zinc blende CdSe [F-43m, no. 216], +1.6% biaxial (001) strain at constant perpendicular cell length by rSCAN => calculated E_gap 0.9 eV [measured: unstrained CdSe (zincblende, F-43m): band gap = 1.7 eV (300 K)]
Y2B [R-3m] by PET-OMat-S (machine-learned potential) => atomic volume 26 Å³/atom
ordered Zr0.25Ti0.75N [Pm-3m, no. 221] by GGA-PBEsol => N(E) within ~0.4 eV of E_F 0.413 states/eV per atom, Voigt–Reuss–Hill shear modulus 183.5 GPa, Young's modulus E in the Hill approximation 453.5 GPa, maximum zone-centre vibrational frequency of the computational cell 646.0 cm^-1, mixing enthalpy with respect to Fm-3m TiN and Fm-3m ZrN 71.83 meV atom⁻¹, Poisson's ratio (Voigt–Reuss–Hill average) 0.235
TiNbMoC2 [R3m, no. 160] by vdW-DF-cx => calculated E_gap 0.0 eV
AgCuPt [F-43m, no. 216] by PET-OMat-S (machine-learned potential) => formation energy per atom 0.2 eV atom⁻¹
Ti6AlInC2 [Fm-3m, no. 225] by GGA-PBEsol => D_calc 5.187 g/cm^3, nearest-neighbor distance averaged over all atoms 2.258 angstrom, lattice parameter a 8.340 angstrom, mean Al–neighbor distance (12 nearest neighbors) 2.949 angstrom, mean In–neighbor distance (12 nearest neighbors) 2.949 angstrom
IrO2 [P42/mnm] by GGA-PBEsol (remark: without LO-TO splitting) => highest Γ-point phonon frequency 758 cm^-1 [measured: highest zone-centre phonon = 752 cm⁻¹ (rutile, A1g, highest of Raman-active modes only, Raman scattering)]
omega-Ti, under uniaxial strain of +0.5% in the [1-100] direction by EAM (force field) => strain-induced change in total energy 0.168 meV atom⁻¹, σ (uniaxial, tension positive) 0.591 GPa